Within r²SCAN, orthorhombic CsY2F7 (space group Cmmm) is found to have a net magnetic moment μ of 0.00 μB/atom. Within r²SCAN, Y7Ni8Zn14 (space group Fm-3m) is found to have a net magnetic moment μ of 0.00 μB/atom. orthorhombic ZrSi2 (space group Pnma) was studied in GGA-PBE, where its net magnetic moment μ equals 0.00 μB/atom. Mg7Zr2S11 (space group C2/m) was studied in r2SCAN+rVV10, where its net magnetic moment μ equals 0.00 μB/atom. Within r2SCAN+rVV10, trigonal RbRa2SbBr2 (space group P-3m1) is found to have a net magnetic moment μ of 0.00 μB/atom. Within GGA-PBE, tetragonal TaIr4Cu5 (space group P4/mmm) is found to have a net magnetic moment μ of 0.00 μB/atom. Within r²SCAN, orthorhombic Co5Ga3 (space group Cmmm) is found to have a net magnetic moment μ of 0.76 μB/atom. Rh2TaIn (space group Fm-3m) was studied in r²SCAN, where its net magnetic moment μ equals 0.00 μB/atom. rhombohedral CdIrF6 (space group R-3) was studied in r²SCAN (remark: the magnetic order is undecided), where its net magnetic moment μ equals 0.12 μB/atom. cubic Sm3Bi (space group Pm-3m) was studied in r²SCAN (remark: 4f moments left out), where its net magnetic moment μ equals 0.10 μB/atom. Within r²SCAN, K2C2O4 (space group Pbam) is found to have a net magnetic moment μ of 0.00 μB/atom. orthorhombic NaTcO(PO4) (space group Pna21) was studied in r²SCAN, where its net magnetic moment μ equals 0.00 μB/atom. Li4CdSn2S7 (space group Cc) was studied in r²SCAN, where its net magnetic moment μ equals 0.00 μB/atom. Within r²SCAN, YbMgNiH4 (space group P213) is found to have a net magnetic moment μ of 0.00 μB/atom. Pd5Br2Cl8 (space group C2/m) was studied in r2SCAN+rVV10, where its net magnetic moment μ equals 0.00 μB/atom. orthorhombic Lu3NiC4 (space group Immm) was studied in r²SCAN, where its net magnetic moment μ equals 0.00 μB/atom.